{"formula": "the gas-phase reaction Zr(OMe)4(OMe2) → Zr(OMe)4 + Me2O", "xc": "a collision-limit estimate on PBE0-D3(BJ)", "remark": "not checked against measurements; at the collision or kT/h limit", "log10 of an upper bound on the high-pressure rate constant in s⁻¹ (200 °C)": 13.0, "log10 of an upper bound on the high-pressure rate constant in s⁻¹ (300 °C)": 13.1}